Computed values

With MACE-MPA-0 (machine-learned potential), we obtain for Pb2SnHfO6 (P4/mmm, #123) (remark: without LO-TO splitting) a top zone-centre optical mode of 716 1/cm.